DFT results

a freestanding (111)-oriented ZrO₂ thin film 5 cation layers thick, cut from the ferroelectric orthorhombic Pca2_1 phase (polar axis ∥ c, double-sided H₂O adsorption at 1 per 46 Å² per face) was studied in LDA on r2SCAN+rVV10 geometries (remark: not checked against measurements; it may have no barrier to the lower form; sensitive to the arrangement of H; only metastable), where its vacuum level difference between the polar faces (positive minus negative) equals -1.44 eV.
a free-standing (101) film of 7 cation layers cut from polar orthorhombic (Pca21) HfO2 (polar axis c, bare) was studied in r2SCAN on r2SCAN+rVV10 geometries (remark: not checked against measurements; it may have no barrier to the lower form; only metastable), where its vacuum level difference between the polar faces (positive minus negative) equals -2.32 eV.
a freestanding (001)-oriented Hf₀.₅Zr₀.₅O₂ thin film 6 cation layers thick, cut from the ferroelectric orthorhombic Pca2_1 phase (polar along c, alternating Hf/Zr cation planes, 26 Å² surface cell with 1 HF added per face, faces named after the polarization direction as cut) was studied in r2SCAN+rVV10 (remark: not checked against measurements; the film left that phase as it relaxed, and what it became depends on the search; sensitive to the arrangement of H), where its vacuum level difference between the polar faces (positive minus negative) equals 0.00 eV.